r²SCAN+rVV10 and r²SCAN gives wurtzite copper(I) iodide a frequency of the most intense Raman mode of 141 cm-1, an integrated intensity of the strongest Raman line as a percentage of the total of 46, an absolute Raman efficiency of the dominant peak of 410 ×10⁻⁹ per cm per sr, a total Raman scattering efficiency S of 890 ×10⁻⁹ per cm per sr and a mean ε_∞ of 5.68. Measurements on CuI (F-43m) find an electronic permittivity of 5.5 (optical dielectric constant).

r²SCAN gives orthorhombic K2Al2Si3O10 (space group Fdd2) a frequency of the most intense Raman mode of 455 cm-1, an integrated intensity of the strongest Raman line as a percentage of the total of 18, an absolute Raman efficiency of the dominant peak of 13 ×10⁻⁹ per cm per sr, a total Raman scattering efficiency S of 71 ×10⁻⁹ per cm per sr and a mean ε_∞ of 2.29.

r²SCAN predicts that orthorhombic Mg2HgS3 (space group Fdd2) has a frequency of the most intense Raman mode of 60 cm-1, an integrated intensity of the strongest Raman line as a percentage of the total of 32, an absolute Raman efficiency of the dominant peak of 390 ×10⁻⁹ per cm per sr, a total Raman scattering efficiency S of 1200 ×10⁻⁹ per cm per sr and a mean ε_∞ of 4.86.

r²SCAN predicts that Ba3Sn2O7 (space group I4/mmm) has a frequency of the most intense Raman mode of 550 cm-1, an integrated intensity of the strongest Raman line as a percentage of the total of 49, an absolute Raman efficiency of the dominant peak of 110 ×10⁻⁹ per cm per sr, a total Raman scattering efficiency S of 230 ×10⁻⁹ per cm per sr and a mean ε_∞ of 4.12.

r²SCAN predicts that orthorhombic Ba2BiVO6 (space group Cmc21) has a frequency of the most intense Raman mode of 840 cm-1, an integrated intensity of the strongest Raman line as a percentage of the total of 15, an absolute Raman efficiency of the dominant peak of 110 ×10⁻⁹ per cm per sr, a total Raman scattering efficiency S of 720 ×10⁻⁹ per cm per sr and a mean ε_∞ of 3.61.

r²SCAN predicts that BaSeO3 (space group P21/m) has a frequency of the most intense Raman mode of 803 cm-1, an integrated intensity of the strongest Raman line as a percentage of the total of 39, an absolute Raman efficiency of the dominant peak of 210 ×10⁻⁹ per cm per sr, a total Raman scattering efficiency S of 540 ×10⁻⁹ per cm per sr and a mean ε_∞ of 3.19.

r²SCAN predicts that Mg3Ta6O11 (space group P-3m1) has a frequency of the most intense Raman mode of 270 cm-1, an integrated intensity of the strongest Raman line as a percentage of the total of 52, an absolute Raman efficiency of the dominant peak of 2900 ×10⁻⁹ per cm per sr, a total Raman scattering efficiency S of 5500 ×10⁻⁹ per cm per sr and a mean ε_∞ of 6.27.

r²SCAN+rVV10 and r²SCAN gives Ba4TiSb4 (space group P42/nmc) a frequency of the most intense Raman mode of 101 cm-1, an integrated intensity of the strongest Raman line as a percentage of the total of 28, an absolute Raman efficiency of the dominant peak of 3000 ×10⁻⁹ per cm per sr, a total Raman scattering efficiency S of 11000 ×10⁻⁹ per cm per sr and a mean ε_∞ of 9.09.

r²SCAN predicts that trigonal CTGS (space group P321) has a frequency of the most intense Raman mode of 622 cm-1, an integrated intensity of the strongest Raman line as a percentage of the total of 27, an absolute Raman efficiency of the dominant peak of 47 ×10⁻⁹ per cm per sr, a total Raman scattering efficiency S of 170 ×10⁻⁹ per cm per sr and a mean ε_∞ of 3.27.

r²SCAN gives trigonal BaY6Si3B6O24F2 (space group P3m1) a frequency of the most intense Raman mode of 435 cm-1, an integrated intensity of the strongest Raman line as a percentage of the total of 11, an absolute Raman efficiency of the dominant peak of 12 ×10⁻⁹ per cm per sr, a total Raman scattering efficiency S of 110 ×10⁻⁹ per cm per sr and a mean ε_∞ of 3.19.

r²SCAN+rVV10 and r²SCAN predicts that orthorhombic CsErSiS4 (space group P212121) has a frequency of the most intense Raman mode of 409 cm-1, an integrated intensity of the strongest Raman line as a percentage of the total of 40, an absolute Raman efficiency of the dominant peak of 340 ×10⁻⁹ per cm per sr, a total Raman scattering efficiency S of 860 ×10⁻⁹ per cm per sr and a mean ε_∞ of 4.33.

r²SCAN+rVV10 and r²SCAN predicts that Cu2Ga2Te3S (space group C2) has a frequency of the most intense Raman mode of 156 cm-1, an integrated intensity of the strongest Raman line as a percentage of the total of 29, an absolute Raman efficiency of the dominant peak of 9200 ×10⁻⁹ per cm per sr, a total Raman scattering efficiency S of 32000 ×10⁻⁹ per cm per sr and a mean ε_∞ of 10.68.

r²SCAN+rVV10 and r²SCAN gives rhombohedral Bi3ScS6 (space group R-3) a frequency of the most intense Raman mode of 58 cm-1, an integrated intensity of the strongest Raman line as a percentage of the total of 31, an absolute Raman efficiency of the dominant peak of 7400 ×10⁻⁹ per cm per sr, a total Raman scattering efficiency S of 24000 ×10⁻⁹ per cm per sr and a mean ε_∞ of 9.50.

r²SCAN predicts that tetragonal PZT 25/75 (space group I4mm) has a frequency of the most intense Raman mode of 77 cm-1, an integrated intensity of the strongest Raman line as a percentage of the total of 13, an absolute Raman efficiency of the dominant peak of 620 ×10⁻⁹ per cm per sr, a total Raman scattering efficiency S of 4600 ×10⁻⁹ per cm per sr and a mean ε_∞ of 5.93.

r²SCAN gives Cu2CdSiSe4 (space group Pmn21) a frequency of the most intense Raman mode of 215 cm-1, an integrated intensity of the strongest Raman line as a percentage of the total of 45, an absolute Raman efficiency of the dominant peak of 5800 ×10⁻⁹ per cm per sr, a total Raman scattering efficiency S of 13000 ×10⁻⁹ per cm per sr and a mean ε_∞ of 8.15.

r²SCAN predicts that tetragonal Na5Er4Si4O16F (space group I-4) has a frequency of the most intense Raman mode of 865 cm-1, an integrated intensity of the strongest Raman line as a percentage of the total of 29, an absolute Raman efficiency of the dominant peak of 29 ×10⁻⁹ per cm per sr, a total Raman scattering efficiency S of 100 ×10⁻⁹ per cm per sr and a mean ε_∞ of 2.95.